Simulation summary

## Pt9Rh3Y4 in Pm-3m
r²SCAN results
remark: the magnetic order is undecided
largest atom-resolved magnetic moment: 0.46 Bohr magnetons
magnetic polarization J: 0.00 T
absolute value of the spin polarization at EF: 0.00 %
energy gain of the FM state over the most stable alternative spin configuration: -3 meV per magnetic atom

## ZnCrB2O6 in R-3
r2SCAN+rVV10 results
largest atom-resolved magnetic moment: 1.77 Bohr magnetons
magnetic polarization J: 0.27 T
energy gain of the FM state over the most stable alternative spin configuration: 11 meV per magnetic atom